{"formula": "Cu2InGaO4 (copper indium gallium oxide)", "sg": "Pmma, no. 51", "case": "neutral gallium on the copper site (site 2 of 2), 32-atom simulation cell", "xc": "PBE", "mean outward shift of the defect site's first shell of neighbours [Å]": 0.052, "largest shift of a host atom [Å]": 0.095}
{"formula": "TaMoSSe3", "sg": "P3m1, no. 156", "case": "neutral vacant molybdenum site, 24-atom simulation cell", "xc": "PBE+D3(BJ)", "mean outward shift of the defect site's first shell of neighbours [Å]": 0.008, "largest shift of a host atom [Å]": 0.108}
{"formula": "SnGe2 (tin germanide)", "sg": "P-3m1, no. 164", "case": "neutral vacant tin site, 24-atom simulation cell", "xc": "PBEsol", "mean outward shift of the defect site's first shell of neighbours [Å]": -0.521, "largest shift of a host atom [Å]": 0.554}
{"formula": "GeSi2N4", "sg": "I-42d, no. 122", "case": "neutral vacant nitrogen site, 28-atom simulation cell", "xc": "PBE", "mean outward shift of the defect site's first shell of neighbours [Å]": -0.063, "largest shift of a host atom [Å]": 0.102}
{"formula": "CuAlCr4S8 (copper aluminum chromium sulfide)", "sg": "I-4m2, no. 119", "case": "neutral vacant chromium site, 28-atom simulation cell", "xc": "PBE", "mean outward shift of the defect site's first shell of neighbours [Å]": 0.074, "largest shift of a host atom [Å]": 0.184}
{"formula": "2H-CrSe2", "case": "neutral vacant selenium site, biaxially strained by +1% in the (0001) plane, cell of 24 atoms", "xc": "rev-vdW-DF2", "remark": "doubtful", "mean outward shift of the defect site's first shell of neighbours [Å]": 0.167, "largest shift of a host atom [Å]": 0.245}
{"formula": "In2GaAl3As6 (indium gallium aluminum arsenide)", "sg": "C2/m, no. 12", "case": "neutral vacant indium site, 36-atom simulation cell", "xc": "r²SCAN", "mean outward shift of the defect site's first shell of neighbours [Å]": -0.123, "largest shift of a host atom [Å]": 0.638}
{"formula": "HfZrC2 (hafnium zirconium carbide)", "sg": "P4/mmm, no. 123", "case": "neutral vacant carbon site (next to 4 Hf and 2 Zr), 32-atom simulation cell", "xc": "r²SCAN", "mean outward shift of the defect site's first shell of neighbours [Å]": 0.085, "largest shift of a host atom [Å]": 0.093}
{"formula": "FePO3", "sg": "R3m, no. 160", "case": "neutral vacant phosphorus site, 40-atom simulation cell", "xc": "PBEsol", "mean outward shift of the defect site's first shell of neighbours [Å]": 0.188, "largest shift of a host atom [Å]": 0.566}
{"formula": "Si2CGe", "sg": "P-4m2, no. 115", "case": "neutral carbon on the germanium site, 32-atom simulation cell", "xc": "PBEsol", "mean outward shift of the defect site's first shell of neighbours [Å]": -0.352, "largest shift of a host atom [Å]": 0.355}
{"formula": "MgCdZnTe3 (magnesium cadmium zinc telluride)", "sg": "P3m1, no. 156", "case": "neutral cadmium on the tellurium site (next to 3 Mg and 1 Zn), 24-atom simulation cell", "xc": "r²SCAN", "mean outward shift of the defect site's first shell of neighbours [Å]": 0.088, "largest shift of a host atom [Å]": 0.132}
{"formula": "MgCdGa4O8 (magnesium cadmium gallium oxide)", "sg": "F-43m, no. 216", "case": "neutral vacant oxygen site (next to 1 Cd and 3 Ga), 28-atom simulation cell", "xc": "PBEsol", "mean outward shift of the defect site's first shell of neighbours [Å]": -0.130, "largest shift of a host atom [Å]": 0.595}
{"formula": "CdZnTe2 (cadmium zinc telluride)", "sg": "P3m1, no. 156", "case": "neutral vacant zinc site, 36-atom simulation cell", "xc": "PBE", "mean outward shift of the defect site's first shell of neighbours [Å]": -0.093, "largest shift of a host atom [Å]": 0.315}
{"formula": "Ca2AsCl", "sg": "P3m1, no. 156", "case": "neutral chlorine on the arsenic site, (0001) biaxial strain ε = +1.5% (indexed on the ordered crystal's axes), 36 atoms per cell", "xc": "PBEsol", "mean outward shift of the defect site's first shell of neighbours [Å]": 0.085, "largest shift of a host atom [Å]": 0.221}
{"formula": "Ag5O6I", "sg": "R-3c, no. 167", "case": "neutral iodine on the silver site (6-fold site), 24-atom simulation cell", "xc": "PBEsol", "mean outward shift of the defect site's first shell of neighbours [Å]": -0.002, "largest shift of a host atom [Å]": 0.436}
{"formula": "In2GaAlSb4 (indium gallium aluminum antimonide)", "sg": "R3m, no. 160", "case": "neutral vacant aluminum site, 32-atom simulation cell", "xc": "PBEsol", "mean outward shift of the defect site's first shell of neighbours [Å]": -0.355, "largest shift of a host atom [Å]": 0.848}